* Cu3Cr4Te8 in Imm2: r2SCAN Ep,mid/Ep,max of the three principal plasma energies 0.94, planar-surface αs 62 %, T_vis (daylight, 10 nm thick film) 34 %, negative of the ratio of the real to the imaginary part of the permittivity at 633 nm 0.00, reflectance (633 nm) 39 %, ΔR between polarizations at 633 nm 3 points